We ran r2SCAN+rVV10 on La5Ge3 [P6_3/mcm, #193] and found that its largest atomic moment is 0.15 μB, its magnetisation is 0.07 T, its size of the spin polarisation at Fermi level is 27 % and its lead of parallel spins over the best other order is 6 meV per magnetic atom.
We ran r2SCAN+rVV10 on RbBr5 [P6_3/mmc, #194] and found that its volume is 36.9 Å³/atom.
We ran PBEsol, at 300 K with vibrations on Tb2Mo2C3 [C2/m] and found that its volume at 300 K with vibrations by PBEsol is 14.67 Å³ per atom.
When PdPtS2 [Pmmm, #47] is calculated with DFT-HSE06, the calculated least direct gap is 1.20 eV.
When NaNbTeS [R3m, #160] is calculated with DFT-r2SCAN, the net magnetic moment is 0.00 μB/atom.
We ran DFT-r2SCAN on LiRh2Al [Fm-3m] and found that its resistivity at 300 K of a square wire 8 nm wide in r2SCAN is 13.2 μΩ cm.
When RbBaIrH6 [R-3m, #166] is calculated with at 0 K, the Pockels tensor, the largest clamped Pockels coefficient r is 0.00 pm/V, the clamped n³r over the permittivity along the field in the best direction is 0.00 pm/V and the largest clamped n³r is 0.00 pm/V.
We ran DFT-r2SCAN on Rh3InPbS2 [R-3m, #166] and found that its volume is 18.4 Å³/atom.
We ran r2SCAN+rVV10 on CsPbBr3 [P63/mmc] (remark: without LO-TO splitting) and found that its highest zone-center phonon frequency is 151 cm-1.
We ran r2SCAN+rVV10 on CuTh2Te6 [Pm, #6] and found that its spin polarisation of the current, negative for the minority spin is 0.0 %, its root-mean-square Fermi velocity is 13.47 10⁵ m/s, its lowest plasma frequency of any direction is 0.18 eV, its resistivity times mean free path is 44.9 10⁻¹⁶ Ω m², its resistivity times mean free path, along the best axis is 15.0 10⁻¹⁶ Ω m² and its highest plasma frequency is 6.64 eV.
We ran DFT-r2SCAN on Cu(AsF6)F [Imma] and found that its largest atomic moment is 0.75 μB, its magnetisation is 0.00 T and its lead of parallel spins over the best other order is -27 meV per magnetic atom.
We ran linear response in PBEsol on SrAu3Be [P4mm, #99] and found that its electron-phonon coupling λ is 0.55.